Simulation summary

Ge4Se3S [P-1], Ti on Ge's site, an ordered alloy, on the 2i site with 1 S + 2 Se neighbours at a mean 2.53 Å; HSE06 (remark: less sure for a partly filled d or f shell; this method missed its lab check); (1+/0) donor level above the valence band: 0.62 eV; donor ionization energy (1+/0): 0.85 eV
HCOOH(ads) → COOH(ads) + H(ads) on MeCp-covered Ir(111) (1.9 MeCp/nm²), 1.61 nm² cell; optB88-vdW//rev-vdW-DF2 (remark: the same calculation in rev-vdW-DF2 missed its lab check on clean surfaces' barriers); energy barrier for the surface reaction from the adsorbed initial state: 0.42 eV; reverse barrier height, Eb,rev, from products at infinite separation on the surface: 1.17 eV
monoclinic HfO2 [P21/c], N on O's site, on the 4e site with 3 Hf + 1 O neighbours at a mean 2.19 Å, with the pure elements as reservoirs; HSE06 (remark: not checked against measurements); defect formation energy at the valence band maximum (q = +4): -0.46 eV
HF(ads) on Si-terminated t-WSi2(112) (F precoverage = 16.9 nm⁻²), 1.24 nm² cell; rev-vdW-DF2 (remark: this method missed its lab check on clean surfaces; the surface itself rearranges; the layer has a lower arrangement that the search missed; may include a further rebuilding of the surface); adsorbate binding energy (negative = attractive): -0.22 eV; adsorption energy relative to that on the clean surface (positive = destabilized): 0.04 eV
amorphous SiO2 with 4.1 OH per nm², C atom (in C10H31N5Ta; bonded to 3 H and N; one of 10 alike) of reacted Ta(NMe2)5 (turned into C10H31N5Ta (with H from the slab, on O)), coverage 0.69 per nm²; HSE06 ΔSCF on r2SCAN+rVV10 geometries (remark: not checked against measurements; one small patch, and a learned potential made the glass; the surface is metastable, as it has a lower form; other products may be lower); shift of the C 1s binding energy relative to C bonded to 3 H and N in gaseous Ta(NMe2)5: -0.03 eV
InGaZnO4 (amorphous, surface OH: 6.9 nm⁻²), band of the O-H stretch of weakly hydrogen-bonded OH bonded to Ga (one mode per cell) at the reacting site before the step O-H* + Si2Cl6 → O-Si(SiCl3)Cl2* + HCl (SiCl3 = trichlorosilyl), 1.2 nm² cell; r2SCAN+rVV10 (remark: not checked against measurements; one small patch, and a learned potential made the glass); out-of-plane IR intensity per cell: 1.0 km/mol
IrAl [Pm-3m], vacancy-mediated Mo diffusion, on Al's site, paired with a vacancy of Al; optB86b-vdW on r2SCAN geometries (remark: not checked against measurements; activation energies built on it missed their lab check); 3D migration barrier: 3.22 eV; highest transition-state energy among the impurity hops, referenced to the ground-state impurity–vacancy complex: 3.22 eV
reaction Ni(tmeda)(C2H5)Cl* + H* → Ni(tmeda)Cl* + C2H6* on Al-terminated NiAl(100), tmeda: tetramethylethylenediamine; rev-vdW-DF2 (remark: this method puts whole depositions too far uphill; a bond is so stretched that an adsorbate may be little more than its pieces; a pose with a barely broken bond is lower); reaction energy with each species adsorbed separately: -1.98 eV
ordered Mg0.5Zn0.5Se [P-4m2], Fe substituting for Mg (Fe_Mg), an ordered alloy; r2SCAN+rVV10; number of unpaired electrons (q = +1): 5; number of unpaired electrons (q = 0): 4; number of unpaired electrons (q = -1): 3; local magnetic moment on the Fe atom in charge state +1, within its PAW sphere: 3.75 Bohr magnetons; local magnetic moment on the Fe atom in charge state 0, within its PAW sphere: 3.44 Bohr magnetons; local magnetic moment on the Fe atom in charge state -1, within its PAW sphere: 2.76 Bohr magnetons
zinc-blende CdTe [F-43m], Sb on Cd's site, charge +1, atom: Te with 3 Cd at 2.89 Å and 1 Sb at 2.97 Å, 3.0 Å from the defect; PBEsol ΔSCF on r2SCAN geometries (remark: such values missed their lab check, which had only other elements); Te 3d BE shift vs. pristine crystal: 0.30 eV
Si2N2O [Cmc21], N on O's site next to N on O's site, charge +1, spin 1/2, about Cs symmetry, nucleus: O with 2 Si at 1.62 Å, 4.01 Å from the atom with the most spin; HSE06; isotropic ¹⁷O hyperfine constant A_iso: -0.64 MHz; anisotropic ¹⁷O hyperfine coupling constant b (A∥ = a + 2b): -0.65 MHz; CQ(¹⁷O): -5.23 MHz; ηQ: 0.11; Voronoi atomic spin population ρ: 0.004 electrons; p-orbital spin population in the atom's PAW sphere: 0.002 electrons
film of HfO2 on SiO2-covered Si(001), O atom (bonded to 3 Hf at 2.01 to 2.11 Å; 2.5 Å from the defect's centre; 4.5 Å into the amorphous HfO2 from the SiO2/HfO2 interface nearest the channel's upper face) at an O vacancy (charge 0; 3.5 Å into the amorphous HfO2 from the SiO2/HfO2 interface nearest the channel's upper face) in a stack; HSE06 (remark: one small model of the interface); IAO-derived net atomic charge q(O) in the ground state: -0.76 e
Y2O3 glass, reaction Y-O + NH3 → Y-NH2 + H-O of one molecule with one Y-O bond, at one 2.21 Å bond picked as typical, with the attacked Y bonded to 6 O, and the leaving O to 4 Y at angles of 94°, 106° and 132° to the bond; transition-state theory on r2SCAN+rVV10 (remark: not checked against measurements; a learned potential made the glass; other bonds change too; the highest of 2 saddles; includes the molecule's move from another atom, where it may react more easily; the attacked bond doesn't fully break; no tunnelling or back reaction); pre-exponential factor including the ZPE term at 25 °C (log10 of the value in s⁻¹): 12.6; pre-exponential factor including the ZPE term at 400 °C (log10 of the value in s⁻¹): 13.0; pre-exponential factor including the ZPE term at 900 °C (log10 of the value in s⁻¹): 13.1
the reaction CHCCHCCF2* → CCCHCCF2* + H* on Al/Cu-terminated θ-CuAl2(101); r2SCAN+rVV10//rev-vdW-DF2 (remark: the same calculation in rev-vdW-DF2 missed its lab check; the surface itself rearranges); energy barrier for the surface reaction from the adsorbed initial state: 1.18 eV; transition-state energy referenced to the vapour-phase reactant: -2.21 eV
GaN (10-10) face with all top gallium sites singly occupied by NH2 and all top nitrogen sites singly occupied by hydrogen, Mo atom (bonded to 2 O and 2 Cl, and to 2 N of the surface) of intact adsorbed MoO2Cl2, coverage 1.01 per nm²; r2SCAN ΔSCF on r2SCAN+rVV10 geometries (remark: not checked against measurements; less sure for a transition metal in a compound); initial-state contribution to the Mo 3d5/2 core-level shift relative to Mo bonded to 2 O and 2 Cl in gas-phase MoO2Cl2: -1.68 eV
amorphous multicomponent oxide with In, Ga and Zn cations in a mole ratio of 3:2:1, O atom (of a hydroxyl; neighbours Ga at 1.99 Å (which has 5 O), In at 2.25 Å (6 O), In at 2.28 Å (6 O); H at 1.008 Å; 1.01 Å from the defect) at interstitial H (charge +1; as a hydroxyl; nearest metals In at 2.6 Å, In at 2.6 Å, Ga at 2.6 Å, Ga at 2.7 Å and In at 3.0 Å), 1 eV broadening, energy scale calibrated to ZnO's measured peak; LAK with a full core hole on r2SCAN geometries (remark: not checked against measurements; a learned potential made the glass); peak absorption cross section at the oxygen K edge (1st peak out of 2): 0.80 Mb; O K-edge absorption cross section at the 2nd of 2 peaks: 1.10 Mb